| Compound | Symmetry | Theory | Result |
|---|---|---|---|
| Pb<sub>2</sub>InUS<sub>6</sub> | R3, no. 146 | r2SCAN+rVV10 | energy above the convex hull 62 meV/atom; energy of cohesion 4.29 eV/atom; crystal density 6.27 g/cc; E<sub>form</sub> (SOC) -0.918 eV/atom |
| SrMg<sub>5</sub>Sn<sub>3</sub> | Cmcm, no. 63 | r2SCAN meta-GGA | mean atomic volume 27.2 Å³ per atom |
| Ta<sub>2</sub>RhPt | P4/mmm, no. 123 | r2SCAN meta-GGA | absorptive part ε<sub>2</sub> of the interband dielectric function averaged from 800 to 2500 nm 19 |
| ZnBi | P6<sub>3</sub>/mmc, no. 194 | r2SCAN+rVV10 | plasma frequency ω<sub>p</sub> 8.40 eV; r.m.s. Fermi speed 13.7 ×10⁵ m/s; interconnect figure of merit ρλ 9.99 ×10⁻¹⁶ Ω m²; lowest plasma frequency ω<sub>p</sub> 7.16 eV; maximum plasma energy ħω_p 8.95 eV; ρλ product along the best axis 9.13 ×10⁻¹⁶ Ω m² |
| PdPtCu3 | C2/m | r2SCAN meta-GGA | Pd 4d orbital occupancy per atom 9.4; centroid of the occupied Pd 4d PDOS (E<sub>F</sub> = 0) -2.88 eV; Pt 5d orbital occupancy per atom 9.2; centroid of the occupied Pt 5d PDOS (E<sub>F</sub> = 0) -3.16 eV; Cu 3d orbital occupancy per atom 9.8; centroid of the occupied Cu 3d PDOS (E<sub>F</sub> = 0) -2.49 eV |
| Sr<sub>3</sub>HfGe<sub>2</sub>O<sub>9</sub> | P-3m1, no. 164 | r2SCAN with spin–orbit coupling | r2SCAN band gap with spin-orbit coupling 3.21 eV |
| KTi(SO4)2·H2O | P21/m, #11 | r2SCAN+U | hole effective mass along [010] 5.5 m_0 |
| Cs<sub>2</sub>Ag<sub>2</sub>VTe<sub>4</sub> | C222, no. 21 | r2SCAN+rVV10 | magnetic polarization J 0.037 T; spin polarisation P(E<sub>F</sub>) 100 % |
| TiRuOsSi | F-43m, no. 216 | r2SCAN meta-GGA | theoretical energy gap 0.09 eV |
| Na<sub>3</sub>MnCr<sub>2</sub>O<sub>6</sub> | C2/m, no. 12 | r2SCAN+U | absolute value of the nuclear quadrupole coupling constant of chromium 9.01 MHz; Cr NQR frequency ν<sub>NQR</sub> (highest line) 4.70 MHz |
| YIrAl4Si2 | P4/mmm | r2SCAN meta-GGA | mean atoms-in-molecules (AIM) charge on Y 1.68 e; mean atoms-in-molecules (AIM) charge on Ir -5.07 e; mean atoms-in-molecules (AIM) charge on Al 1.90 e; mean atoms-in-molecules (AIM) charge on Si -2.11 e |
| CdHfGeO<sub>5</sub> | C2/c, no. 15 | r2SCAN meta-GGA | E<sub>f</sub> -2.42 eV/atom |
| Ti<sub>5</sub>MoZn<sub>4</sub> | P4/mmm, no. 123 | r2SCAN meta-GGA | plasma frequency ω<sub>p</sub> 2.56 eV; r.m.s. Fermi speed 2.71 ×10⁵ m/s; interconnect figure of merit ρλ 21.7 ×10⁻¹⁶ Ω m²; lowest plasma frequency ω<sub>p</sub> 1.57 eV; maximum plasma energy ħω_p 2.93 eV; ρλ product along the best axis 16.8 ×10⁻¹⁶ Ω m² |
| Cu8Zn2Al | C2/m | r2SCAN meta-GGA | principal EFG component V<sub>zz</sub> at the Zn site -0.86 ×10²¹ V/m²; η<sub>Q</sub>(Zn) 0.08; absolute value of the nuclear quadrupole coupling constant of zinc 2.54 MHz; Zn NQR frequency ν<sub>NQR</sub> (highest line) 0.761 MHz; principal EFG component V<sub>zz</sub> at the Al site 0.28 ×10²¹ V/m²; η<sub>Q</sub>(Al) 0.20 |
| CsIn<sub>2</sub>MoF<sub>8</sub> | P-1, no. 2 | r2SCAN+U | mean atoms-in-molecules (AIM) charge on Cs 0.95 e; mean atoms-in-molecules (AIM) charge on In 1.52 e; mean atoms-in-molecules (AIM) charge on Mo 2.17 e; mean atoms-in-molecules (AIM) charge on F -0.77 e |
| Ca<sub>2</sub>ScPt<sub>4</sub>Ga<sub>3</sub> | P-4m2, no. 115 | r2SCAN meta-GGA | nearest-neighbour Pt–Ga distance 2.50 Å; nearest-neighbour Sc–Pt distance 2.65 Å; nearest-neighbour Ca–Ga distance 3.16 Å |